First-principles data

ScZnGa5 [P4/mmm], in the YZnGa5 lattice by WC -> calculated band-gap energy 0.00 eV
NbS [P-6m2] by DFT-r2SCAN -> 300 K lattice-scattering resistivity in the basal plane 23.57 μΩ·cm, c-axis electron-phonon resistivity at room temperature 13.04 μΩ·cm, electron-phonon coupling constant λ 0.604, electronic mean free path ℓ at room temperature 4.606 nm